Simulation summary

Task: estimate the PET-OMAD-S (machine-learned potential) result for Sn6Ge2TeSe7 in I4/mmm (remark: doubtful: the cell and its end members may not have kept one structure).
Answer: energy of mixing from Sn3GeTe4 and Sn3GeSe4 in the P4/mmm structure -0.875 meV/atom

Task: estimate the r2SCAN+D3(BJ)-ATM+SOC result for the As(P) defect (7-fold site) in Sc3P2 in Pnma (substituted fraction x = 1/16).
Answer: density of states within about 0.4 eV of the Fermi level 0.678 states/eV per atom

Task: estimate the DFT-HSE06 result for the (10-10) surface of Ca2H3Br in P-3m1 (10.0 Å film).
Answer: distance between the film's outermost nuclei 9.037 Å and shortest distance between two atoms 2.087 Å

Task: estimate the rVV10 result for Al substituting for Ge in SnGe4SiN8 in I-4 (1 in 8) (remark: doubtful: it includes the strain energy of another functional's geometry).
Answer: substitution energy -2.01 eV

Q: What does MACE-MPA-0 (machine-learned potential) give for the Co(Ni) defect (site 2 of 3) in ZnNi4Y2As3 in C222 (substituted fraction x = 1/12)?
A: The substitution energy is 0.27 eV.

Q: What does MS0 give for the (11-20) NiFe2Mn surface in P3m1 (7.3 Å thin film)?
A: The work function is 3.85 eV.

Q: What does vdW-DF give for Sn substituting for Pb (site 1 of 2) in SrCaPb2Te4 in P2/m (1 in 8) (remark: doubtful: it includes the strain energy of another functional's geometry)?
A: The substitution energy is 0.40 eV.

Q: What does DFT-PBEsol give for the neutral Rh(Ti) defect (next to 7 Rh and 1 Ti) in Rh3Ti4 in R-3 (cell size N_atoms = 28)?
A: The density of states within about 0.4 eV of the Fermi level is 0.980 states/eV per atom.

Q: What does DFT-HSE06 give for the (001) PdCaAs2 surface in Cmcm (9.3 Å thin film)?
A: The density of states within about 0.2 eV of the Fermi level is 0.429 states/eV per atom.

Q: What does MACE-MPA-0 (machine-learned potential) give for As substituting for Ge in CrCoGe in P63/mmc (1 in 12)?
A: The substitution energy is 0.08 eV.

Task: estimate the DFT-r2SCAN result for the (101) BiZr2O2 surface in I4/mmm (10.6 Å thin film).
Answer: surface energy 1.30 J/m²

Q: What does DFT (LDA) give for 1T-niobium ditelluride?
A: The density of states within about 0.4 eV of the Fermi level is 0.622 states/eV per atom.

Q: What does HSE06+D3 give for a sheet of Ca2CdI6 in P-31m (2 layers)?
A: The ionization potential is 7.36 eV.

Task: estimate the DFT-HSE06 result for the (010) YbH2O2Cl surface in P2_1/m (5.3 Å thin film) (remark: doubtful; 4f levels left out).
Answer: calculated band gap 5.83 eV

Q: What does DFT (LDA) give for the (010) Ba3NF3 surface in P2_1/m (10.0 Å thin film)?
A: The electron affinity is 0.56 eV.

Q: What does DFT-HSE06 give for the Cd(Ag) defect in AgYS2 in P3m1 (substituted fraction x = 1/9)?
A: The calculated widest gap near the Fermi level is 3.025 eV and the calculated gap between filled and empty levels is 0.000 eV.